First-principles data

We ran PBE+D3(BJ) on WTi2ReS8 (No. 187) (biaxially strained by +0.8% in the (0001) plane) and found that its volume is 17.9 Å³/atom.

When NaLiHgTe2 (No. 115) is calculated with AM05, the formation energy is -0.58 eV/atom.

When Hf3TiN4 (No. 11) (biaxially strained by -1.2% in the (100) plane) is calculated with DFT-PBEsol, the volume is 10.7 Å³/atom.

When CsCl-type IrAl (under 4 GPa pressure) is calculated with DFT-PBE, the volume is 13.5 Å³/atom.